With DFT (r2SCAN), we obtain for Ta3Nb3V2Ir8Ge8 in P-4 an energy of formation of -0.67 eV/atom.
With DFT (r2SCAN), we obtain for H4 Ni1 Sm1 in Cmcm, no. 63 a volume of 8.6 Å³/atom.